| compound | system | functional | remark | bond length d(Cu-H) [Å] | lower end of the Cu–Cu bond-length range [Å] | largest bond length d(Cu–Cu) [Å] |
|---|---|---|---|---|---|---|
| bare Cu(111) slab | surface Cu atom (bonded to H and 9 Cu; level with the adsorbate-free surface's top heavy atom; one of 3 alike) beside the adsorbed product of the step EtSH → SEt* + H* (EtSH dissociates at a bond to H), coverage 1.14 per nm² | r2SCAN+rVV10 | the product may have lower forms | 1.73 | 2.47 | 2.57 |